InGaZnO4 quenched into the amorphous state at 3 K ps⁻¹, In atom (with a share of the trapped electrons; neighbours O at 2.09, 2.11, 2.14 and 2.33 Å; nearest metal Ga at 2.63 Å; 1.98 Å from the defect) at an O vacancy holding one H (charge -1; as H on metal; the missing O was bonded to 2 In, 1 Ga and 1 Zn; nearest metals Zn at 1.7 Å, Ga at 1.7 Å, In at 2.0 Å, In at 2.3 Å and Zn at 3.2 Å) by r²SCAN (remark: such values missed their lab check, which had only other elements; a learned potential made the glass; it may ionize in a larger cell; metals trap two of the electrons, and in HSE06 such forms are almost never as stable as charge +1) -> ¹¹⁵In NMR quadrupolar coupling parameter C_Q 181 MHz, electric field gradient asymmetry parameter 0.50